{"formula": "rhombohedral K3PaPu3Se8", "sg": "R-3m, rhombohedral", "xc": "r²SCAN+rVV10", "formation energy per atom [eV atom⁻¹]": -1.79}
{"formula": "monoclinic C11H12O3", "sg": "C2, monoclinic", "xc": "r²SCAN+rVV10", "formation energy per atom [eV atom⁻¹]": -0.23}
{"formula": "tetragonal Ca2PdAl12", "sg": "P4/nbm, tetragonal", "xc": "DFT (r2SCAN)", "formation energy per atom [eV atom⁻¹]": -0.26}
{"formula": "PdPtAuIn", "sg": "Pmmm", "xc": "DFT (r2SCAN)", "formation energy per atom [eV atom⁻¹]": -0.43}
{"formula": "Mn4Co3Ni", "sg": "P4/mmm", "xc": "DFT (r2SCAN)", "formation energy per atom [eV atom⁻¹]": -0.18}
{"formula": "orthorhombic Hg(ClO3)(OH)", "sg": "Pbcm, orthorhombic", "xc": "r²SCAN+rVV10", "formation energy per atom [eV atom⁻¹]": -0.38}
{"formula": "rhombohedral Sr5Pt19", "sg": "R-3m, rhombohedral", "xc": "DFT (r2SCAN)", "formation energy per atom [eV atom⁻¹]": -0.69}
{"formula": "rhombohedral Na3WO3F3", "sg": "R3, rhombohedral", "xc": "DFT (r2SCAN)", "formation energy per atom [eV atom⁻¹]": -2.72}
{"formula": "orthorhombic KCuHfSeS2", "sg": "Cmcm, orthorhombic", "xc": "DFT (r2SCAN)", "formation energy per atom [eV atom⁻¹]": -1.41}
{"formula": "YMn12C6", "sg": "R-3m", "xc": "DFT (r2SCAN)", "formation energy per atom [eV atom⁻¹]": 0.02}
{"formula": "silver hollandite (AgMn4O8)", "xc": "r²SCAN+U", "formation energy per atom [eV atom⁻¹]": -1.71}
{"formula": "hexagonal Mg3Au", "sg": "P63/mmc, hexagonal", "xc": "DFT (r2SCAN)", "formation energy per atom [eV atom⁻¹]": -0.41}
{"formula": "hexagonal Ti3IrPdIn3", "sg": "P-6, hexagonal", "xc": "DFT (r2SCAN)", "formation energy per atom [eV atom⁻¹]": -0.54}
{"formula": "TiVMo2", "sg": "F-43m", "xc": "DFT (r2SCAN)", "formation energy per atom [eV atom⁻¹]": -0.07}
{"formula": "rhombohedral HgZr4S8", "sg": "R-3m, rhombohedral", "xc": "r²SCAN+rVV10", "formation energy per atom [eV atom⁻¹]": -1.59}
{"formula": "CaHf2WO8", "sg": "Cmmm", "xc": "DFT (r2SCAN)", "formation energy per atom [eV atom⁻¹]": -3.22}